DFT results

Tl-substituted GaAs (F-43m, Ga-site dopant fraction 6.25%, dopant concentration 1.4×10²¹ cm⁻³), periodically doped with neutral impurities, r2SCAN cell parameters from before doping, excluding SOC by HSE06 on r2SCAN geometries (remark: not checked against measurements) => energy separation of the L valley from the lowest conduction band minimum in the undoped crystal 0.414 eV, L-valley energy relative to the conduction band edge (doped minus undoped) 0.005 eV
Ge-substituted AlSb (F-43m, Al-site dopant fraction 6.25%, dopant concentration 1.1×10²¹ cm⁻³), regular array of uncharged dopant atoms, r2SCAN+rVV10-optimized cell of the undoped host, spin-orbit effects omitted by r2SCAN (remark: not checked against measurements) => energy separation of the L valley from the lowest conduction band minimum in the undoped crystal 0.229 eV, height of the zone-center valley above the bottom of the conduction band in the pure host 0.626 eV